silicon (100) (clean p(2×2) buckled-dimer starting surface, added fluorine coverage 13.5 nm⁻²), one impact of a neutral 25 eV Kr atom, along the normal, straight-in line passing 0.72 Å from F (z = +1.0 Å) and 1.81 Å from Si (z = −0.2 Å), z from the top, slab at 0 K | r2SCAN molecular dynamics (remark: not checked against measurements; one trajectory, not a mean) | exit angle of the reflected Kr (from the normal) 37 degrees | scattering angle of the reflected Kr (from its incident direction) 143 degrees